Crystal & Method & Computed bandgap [eV] & experimental value \\
\hline
chlorargyrite (silver chloride) & DD-r2SCANH with spin-orbit coupling & 3.22 & band gap 3.2 eV (298 K) \\